Calculated properties

When Zr4CSb2P in P-3m1 is calculated with r2SCAN meta-GGA, the volume per atom is 20 Å³ per atom.